First-principles data

According to DD-PBE0 on HSE06 geometries, a Ge substitutional paired with an interstitial Fe atom (Ge_Si–Fe_i) in elemental silicon-I (charge +1, spin 3/2, about Cs symmetry, nucleus: Si with 4 Si at 2.35 to 2.39 Å and 1 Fe at 2.78 Å, 2.78 Å from the atom with the most spin, mean of 2 alike) (remark: the isotropic part lacks core polarization) has an isotropic ²⁹Si hyperfine coupling a of -4.88 MHz and an axial ²⁹Si hyperfine coupling b (A∥ = a + 2b) of 0.76 MHz.